Simulation summary

| Compound | Theory | Formation energy relative to the atom in crystalline Si [eV] |
|---|---|---|
| interfacial B hopping in -1.2%-strained Si(001)/SiO2 (model A, path Si⁰-Si¹⁺-O, entry 29: r(Si-Si) = 2.37 Å, θ(Si-O-Si) = 141°) | r2SCAN (VASP, relaxed, arrangements: 3, repeats: 2x1x1) | 3.20 |